With revTPSS, we obtain for In5PSb4 in R3m a ΔEf of -0.03 eV/atom.
Calculations on trigonal Ca₃SrTa₂O₉ in P-3m1 with r²SCAN yield a ΔEf of -3.15 eV/atom.
Calculations on tetragonal Sr₂CaPBi in P4/mmm with HSE (remark: doubtful: it includes the strain energy of another functional's geometry) yield a ΔEf of -1.04 eV/atom.
With r²SCAN+rVV10, we obtain for monoclinic BaSrTl₄O₄ in P2/m a ΔEf of -1.60 eV/atom.
With GGA-PBEsol, we obtain for tetragonal AuAlTe₂ in I-42d a ΔEf of -0.23 eV/atom.
With TM, we obtain for orthorhombic VFe₂Sn₃ in Cmmm (remark: doubtful: it includes the strain energy of another functional's geometry) a ΔEf of -0.07 eV/atom.
With MACE-MPA-0 (machine-learned potential), we obtain for Sc2NiIn8 in P4/mmm a ΔEf of -0.26 eV/atom.
Calculations on rhombohedral ScGe₃BiTe₆ in R3m with rev-vdW-DF2 yield a ΔEf of -0.35 eV/atom.
Calculations on monoclinic Ru₂O₂BrF₃ in C2 with rev-vdW-DF2 yield a ΔEf of -1.34 eV/atom.
Measurements on Cs2CeCl6 (phase not stated) find a formation enthalpy of -1974.1 kJ/mol (298 K). Calculations on Cs2CeCl6 in Fm-3m with PET-OMat-S+D3(BJ) (machine-learned potential) yield a ΔEf of -2.35 eV/atom.
With GGA-PBEsol, we obtain for triclinic C₆H₁₄N₂Te₁₀ in P-1 (remark: doubtful: it includes the strain energy of another functional's geometry) a ΔEf of 0.25 eV/atom.
Calculations on rhombohedral Ir₄Bi₄TeS₃ in R3 with DFT-LDA yield a ΔEf of -0.32 eV/atom.
With GGA-PBEsol, we obtain for Cs4HClBr2 in P2/m a ΔEf of -1.49 eV/atom.
With HSE, we obtain for In3Al3P2As4 in P3m1 a ΔEf of -0.47 eV/atom.
With SevenNet-l3i5 (machine-learned potential), we obtain for La4RuZn3 in Pmm2 a ΔEf of -0.32 eV/atom.
Calculations on IrNiCu3Al5 in Cm with DFT-LDA (remark: doubtful: it includes the strain energy of another functional's geometry) yield a ΔEf of -0.45 eV/atom.
Calculations on rhombohedral VTiCN in R3m with PET-OMAD-S (machine-learned potential) yield a ΔEf of -1.19 eV/atom.
With GGA-PBEsol, we obtain for trigonal Mg₂SnS₂Te in P3m1 a ΔEf of -0.91 eV/atom.
With AM05, we obtain for cubic LaHf in Pm-3m a ΔEf of 0.35 eV/atom.
Calculations on Ba6AlSbP in P-6 with HSE (remark: doubtful: it includes the strain energy of another functional's geometry) yield a ΔEf of -0.66 eV/atom.
Calculations on rhombohedral NbSnPtSe₆ in R3 with r²SCAN+rVV10 yield a ΔEf of -0.53 eV/atom.
Calculations on monoclinic Zr₂Au₄Ga₃ in C2/m with AM05 (remark: doubtful: it includes the strain energy of another functional's geometry) yield a ΔEf of -0.41 eV/atom.
With vdW-DF2, we obtain for rhombohedral CoAg₆ in R-3m (remark: doubtful: it includes the strain energy of another functional's geometry) a ΔEf of 0.31 eV/atom.
Calculations on MgSnCl6 in R-3 with GGA-PBEsol yield a ΔEf of -1.27 eV/atom.